First-principles data

| formula | space group | system | theory | remark | result |
|---|---|---|---|---|---|
| isolated W adatom at the A-type step (square microfacet) of Cu(111) | - | - | PBEsol | the adatom is metastable, as it's lower once it enters or rearranges the surface | relative energy of the lower-edge step site (terrace = 0) -1.288 eV |
| O-covered Ag(111) at a coverage of 1.2 O atoms/nm², starting from the clean surface | - | removal of one surface atom as AgO(g), 0.86 nm² cell | rev-vdW-DF2//r²SCAN+rVV10 | not checked against measurements; an upper bound | removal energy of the most easily removed site found, with surface species providing any ligands 4.60 eV |
| interstitial H in amorphous In-Al-Zn oxide (In:Al:Zn = 3:1:2) | - | mean over sites | HSE06 (relaxed in HSE06) + transition-state theory with r²SCAN prefactors | a learned potential made the glass; not checked against measurements; in r2SCAN it would probably ionise first at some sites; a larger cell would probably lower r2SCAN's barrier at most sites | log₁₀ Γ (Γ in s⁻¹), minimum-barrier hop from metal-bonded H to hydroxyl, charge -1, T = 100 °C -1.0; log₁₀ Γ (Γ in s⁻¹), minimum-barrier hop from metal-bonded H to hydroxyl, charge -1, T = 250 °C 3.1; log₁₀ Γ (Γ in s⁻¹), minimum-barrier hop from metal-bonded H to hydroxyl, charge -1, T = 400 °C 5.4 |
| cubic gallium monophosphide | - | nearest-neighbor Hᵢ–V(Ga) pair, charge 0, spin 1, about C3v symmetry, nucleus: P with 3 Ga at 2.34 to 2.36 Å, with the most spin, mean of 3 alike | PBEsol on HSE06 geometries | the isotropic part lacks core polarization; in a test radical the isotropic part was over 25% off the all-electron value | isotropic component of the phosphorus-31 hyperfine tensor 158 MHz; b(³¹P) (A∥ = a + 2b) 55.1 MHz |
| amorphous ternary oxide containing gallium and zinc in a mole ratio of 5 to 1 | - | Ga atom (bonded to 5 O; to 4 O without the defect; 3.58 Å from the defect) at an O vacancy (charge +2; the missing O was bonded to 3 Ga; nearest metals Ga at 2.0 Å, Ga at 2.1 Å, Ga at 2.7 Å, Ga at 2.9 Å and Ga at 3.3 Å) | LAK on r²SCAN geometries | such values missed their lab check; a learned potential made the glass; includes a lasting rearrangement of the glass | gallium-71 quadrupolar coupling C_Q -13.0 MHz |
| 4H-SiC | P63mc | Cl on C's site next to Ga on Si's site, 4H polytype, charge -1, spin 1/2, on the hexagonal site of C and the hexagonal site of Si, about C1 symmetry, nucleus: Si with 4 C at 1.88 to 1.89 Å and 1 Si at 2.64 Å, 2.64 Å from the atom with the most spin | HSE06 | the isotropic part lacks core polarization | ²⁹Si a_iso -31.8 MHz; axial component b of the ²⁹Si hyperfine tensor (A∥ = a + 2b) -1.16 MHz |
| cubic (B1) Al₀.₆₇Sc₀.₃₃N with 4.17% cation-site Hf and 4.17% anion-site C substitution | - | stress-free, one quasi-random Al30Sc16Hf2C2N46 cell | r²SCAN+rVV10 | - | average effective coordination number of N 5.8; average bond length of N 2.111 Å; average effective coordination number of C 5.9; average bond length of C 2.116 Å |
| α-cristobalite SiO₂(101) surface with 4.9 single silanol groups per nm² | - | band of the symmetric N-C stretch of CH3 bonded to N (one mode per cell) at the reacting site after the step O-Hf(C5H5)(NMe2)2* → O-HfH(C5H5)(NMe2)* + MeN=CH2 (earlier: HfCp(NMe2)3 binds at O-H and loses NMe2 as HNMe2), 1.6 nm² cell | r²SCAN+rVV10 | the product may have lower forms | average interatomic distance in the bonds that stretch 1.456 Å; Cartesian interatomic force constant along the bond 19.4 eV/Å²; portion of the band attributable to the stated motion 78 % |
| amorphous ternary oxide containing indium and gallium in a mole ratio of 3 to 1 | - | In atom (neighbours O at 2.03, 2.04, 2.05 and 2.10 Å; nearest metal Ga at 3.14 Å; 2.17 Å from the defect) at an O vacancy (charge +2; the missing O was bonded to 3 In; nearest metals In at 2.2 Å, In at 2.3 Å, In at 2.4 Å, Ga at 3.6 Å and Ga at 3.8 Å) | r²SCAN | not checked against measurements; a learned potential made the glass; includes a lasting rearrangement of the glass; without the cell's charged background, about 0.2 eV higher per unit of positive charge; with the core hole its sign may differ | In 1s BE shift (initial state only) vs. mean In BE of the defect-free film 0.55 eV; In 1s binding energy shift in the initial-state approximation, relative to the same atom without the defect 0.75 eV |
| O vacancy near the amorphous SiO₂/β-Ga₂O₃(2̄01) interface | - | 1.7 Å into the β-Ga2O3 from interface 1, total charge +2, reaction: H in the O vacancy + H on a nearby anion → the vacancy + H2 | HSE06 | one path at one site in one model; not checked against measurements | reverse barrier 0.63 eV |
| Gd-doped polar orthorhombic HfO₂ (Pca2₁) with Gd on 6.25% of cation sites and charge-compensating vacancies on 1.56% of O sites | - | (001) film at 0% biaxial strain, one quasi-random Hf30Gd2O63 cell, uniform polarization reversal with oxygen crossing the cation planes, through Pbcm | HSE06 on r²SCAN+rVV10 geometries | 4f levels left out | theoretical energy gap (at the transition state) 4.88 eV |
| amorphous ternary oxide containing indium and zinc in a mole ratio of 1 to 5 | - | O atom (neighbours Zn at 1.91 Å (which has 4 O), In at 2.08 Å (6 O), In at 2.13 Å (6 O)), defect-free, quenched sample 5 | r²SCAN | not checked against measurements; a learned potential made the glass | O 1s BE shift (initial state only) vs. mean O BE of the defect-free film -0.47 eV |
| MoC | P-6m2 | Rh migration by the interstitial mechanism | RPBE on r²SCAN geometries | not checked against measurements | activation energy for migration within the (001) plane 0.98 eV; upper bound on the 3D migration barrier 2.79 eV; highest saddle-point energy along the Rh diffusion path relative to bulk Rh 9.65 eV; true interstitial energy above the ground-state configuration on a host lattice site 0.39 eV; activation energy for migration as a true interstitial, with no stop on a host atom's site 2.40 eV |
| isolated Ni adatom at the A-type step (square microfacet) of Hf(0001) | - | - | RPBE | the same calculation in r2SCAN+rVV10 missed its lab check on metal adatoms; the program warned about an electronic state; the slab's magnetism may be an artefact | energy change on adsorbing a free atom at the step's foot (negative if bound) -5.045 eV |
| gas-phase dissociation Nb(NMe2)⁺ → Nb + NMe2⁺ (rearranged) | - | - | ωB97M-V//ωB97X-D3(BJ) | not checked against measurements | fragmentation energy at 0 K 3.15 eV |
| indium gallium zinc oxide | P2/m, monoclinic | nearest-neighbor Zn(Ga)–Sn(Ga) pair, Ga and Zn ordered in rows, charge +1, spin 1/2, about C1 symmetry, nucleus: Zn with 4 O at 1.95 to 2.11 Å, part of the defect, 2.11 Å from the atom with the most spin | PBEsol on HSE06 geometries | - | eQV_zz/h (⁶⁷Zn) 16.8 MHz; N↑ − N↓ in the atom's Voronoi cell 0.003 electrons |
| the reaction CoCl2* + SiCl3* → CoCl* + SiCl4* on Co/Si-terminated CoSi2(110) | - | - | rev-vdW-DF2 | the saddle is only one stage's, and another may be higher; a much lower path may exist; DFT didn't follow the whole path | Co-Cl bond length in the transition state (breaking bond) 2.15 Å; dTS(Cl-Si), forming bond 2.84 Å; magnitude of the imaginary frequency at the transition state in the rigid-slab approximation 41 cm⁻¹; net Bader charge of the adsorbate at the transition state -1.01 e; ZPE correction to the forward barrier -0.03 eV |
| amorphous Ga₂O₃ | - | 15 O atoms (those within 4 Å of the defect) at an O vacancy holding one H (charge -1; as H on metal; the missing O was bonded to 3 Ga; nearest metals Ga at 1.9 Å, Ga at 1.9 Å, Ga at 2.0 Å, Ga at 2.6 Å and Ga at 3.2 Å) | r²SCAN | not checked against measurements; a learned potential made the glass; metals trap two of the electrons; without the cell's charged background, about 0.2 eV higher per unit of positive charge | average initial-state O 1s core-level binding energy shift relative to the same atoms in the defect-free structure -0.18 eV |
| bixbyite diindium trioxide | Ia3̄, cubic | Ag(In) center, charge +1, spin 1/2, on the In site with 6 O at a mean 2.18 Å, about Ci symmetry, nucleus: In with 6 O at 2.12 to 2.26 Å, 3.34 Å from the atom with the most spin, mean of 2 alike | PBEsol on HSE06 geometries | the isotropic part lacks core polarization | Fermi contact hyperfine parameter a of ¹¹⁵In -13.0 MHz; ¹¹⁵In dipolar hyperfine coupling T (A∥ = A_iso + 2T) 0.05 MHz |
| Al(CH₃)-precovered (5.7 nm⁻²), Al-terminated Al₃Ti(110) with adsorbed TiCl | - | 1.4 nm² cell | rev-vdW-DF2 | this method missed its lab check on clean surfaces; the layer has a lower arrangement that the search missed; the search may have missed a lower arrangement of the layer | reaction energy of formation from solid titanium, gaseous HCl and gaseous H₂ -2.06 eV; change in adsorption energy relative to the clean surface (positive = weaker binding) -0.52 eV |
| surface reaction Zn(C₂H₅)₂F(ads) + RhF₅(ads) → Rh(C₂H₅)F₅(ads) + Zn(C₂H₅)F(ads) on Rh(111) | - | - | harmonic transition-state theory on rev-vdW-DF2 | this method missed its lab check on barriers; only an estimate, as no saddle converged; a reactant or product has no intact minimum; further bonds break past the saddle | log10 of the backward rate constant in site⁻¹ s⁻¹ at 300 °C and unit coverages 8.9 |
| an As vacancy near the interface of HfO2 on GaAs(110) | - | 5.0 Å into the GaAs from interface 1, the upper (110) face of GaAs against HfO2, at a site bonded to 4 Ga | r²SCAN | one site in one model; a metastable level in HSE06; the same calculation in HSE06 missed its lab check | thermodynamic charge transition level ε(+1/0) referenced to the GaAs valence band maximum 0.53 eV; thermodynamic charge transition level ε(0/-1) referenced to the GaAs valence band maximum 0.53 eV |
| an O vacancy with added H near the interface of orthorhombic HfO2(100) on amorphous SiO2 | - | 0.3 Å into the orthorhombic HfO2 from interface 1 | HISS | one site in one model; the passivant doesn't stay bonded at the defect; its depth differs with its charge; not checked against measurements | reaction energy of passivation, atoms exchanged with H₂ molecules (negative if exothermic), EF at gap center of orthorhombic HfO₂ -0.82 eV |
| 2H-aluminium nitride | - | nearest-neighbor Li(Al)–Hf(Al) pair, charge +1, spin 1, about Cs symmetry | HSE06 | - | total spin population on the Al atoms 0.01 electrons; total spin population on the Hf atoms 0.00 electrons; total spin population on the Li atoms 0.09 electrons; total spin population on the N atoms 1.91 electrons |
| Si self-diffusion along the Σ9 (114)[1-10] symmetric tilt grain boundary in diamond-cubic Si | - | charge 0 | PBEsol | not checked against measurements | Si monovacancy formation energy 2.39 eV; formation energy of the Si self-interstitial atom (SIA) 1.85 eV |
| amorphous Ga-Zn oxide (Ga:Zn = 1:5) | - | Zn atom (neighbours O at 1.90, 2.01 and 2.17 Å; H at 1.63 Å; nearest metal Zn at 2.62 Å; 1.63 Å from the defect) at an O vacancy holding two H (charge 0; as two H on metals; the missing O was bonded to 1 Ga and 3 Zn; nearest metals Ga at 1.6 Å, Zn at 2.1 Å, Zn at 2.2 Å, Zn at 3.0 Å and Zn at 3.5 Å) | HSE06 on r²SCAN geometries | such values missed their lab check; a learned potential made the glass; includes a lasting rearrangement of the glass | C_Q(⁶⁷Zn) 39.7 MHz; EFG tensor asymmetry 0.76 |
| m-hafnium(IV) oxide | - | nearest-neighbor Zr(Hf)–W(Hf) pair, charge 0, spin 1, about C1 symmetry, nucleus: W with 7 O at 2.02 to 2.20 Å, part of the defect and with the most spin | r²SCAN on HSE06 geometries | transition-metal guests' couplings missed their lab check; the orbital term is left out, and may be large; the isotropic part lacks core polarization; in a test radical the isotropic part was over 25% off the all-electron value | anisotropic ¹⁸³W hyperfine coupling constant b (A∥ = a + 2b) 8.53 MHz |
| amorphous In-Ga-Zn-O (In:Ga:Zn = 1:2:1) | - | O atom (bonded to 1 In and 2 Ga; to 2 Ga without the defect; 2.86 Å from the defect) at an O vacancy holding one H (charge +1; as H on metal; the missing O was bonded to 1 In and 2 Zn; nearest metals Zn at 1.9 Å, In at 1.9 Å, Zn at 1.9 Å, Ga at 3.5 Å and Ga at 3.7 Å) | LAK on r²SCAN geometries | such values missed their lab check; a learned potential made the glass; includes a lasting rearrangement of the glass | C_Q(¹⁷O) 4.45 MHz |
| gas-phase dissociative electron attachment e⁻ + AlMe2(hmds) → AlMe2 + hmds⁻ | - | hmds: bis(trimethylsilyl)amido | PBE0-D3(BJ)//ωB97X-D3(BJ) | not checked against measurements | thermodynamic threshold energy at 0 K 2.25 eV |
| O substituting for N at the (10-12) twin boundary in WC-type TaN | - | one solute atom per 0.69 nm² | RPBE | not checked against measurements | solute segregation energy to the energetically preferred site from a substitutional site in bulk TaN (negative if bound) -1.20 eV |
| O vacancy complexed with NH near the o-Hf₀.₅Zr₀.₅O₂(100)/a-Al₂O₃ heterointerface | - | 0.0 Å into the amorphous Al2O3 from interface 1 | HSE06 | one site in one model; the passivant doesn't stay bonded at the defect; not checked against measurements | Eb (positive if bound) relative to an isolated NH radical at fixed charge +1 3.91 eV |
| a-Hf₂Si₂O₅N₂ | - | reaction Hf-O + HCl → Hf-Cl + H-O of one molecule with one Hf-O bond, at one 2.02 Å bond picked for a low transition state, with the attacked Hf bonded to 3 O and 2 N, and the leaving O to 1 Si and 1 Hf at an angle of 104° to the bond, in the product | r²SCAN+rVV10 | a learned potential made the glass; the attacked bond doesn't fully break | net Bader charge of the hafnium atom under attack 2.52 e; Bader charge of the leaving oxygen -1.49 e; Bader charge of the molecule-derived Cl -0.71 e; q_Bader(transferred H) 0.67 e |